Simulation summary

Calculations on Y9Bi2Te8 in R-3m with r²SCAN+rVV10 yield an atomic volume of 30.9 Å³/atom.
Calculations on monoclinic AgCuSb2Se4 in C2/c, #15 with DFT-r2SCAN yield a bulk modulus K of 28 GPa.